* low-density a-InGaZnO4 (ρ = 5.24 g/cm³), hydroxyl's O at an O vacancy holding two H (charge +2): r²SCAN ΔSCF (remark: a learned potential made the glass; some sites include a lasting rearrangement of the glass) scatter (1σ) of the core-level O 1s binding-energy shift (over 8 sites) 0.52 eV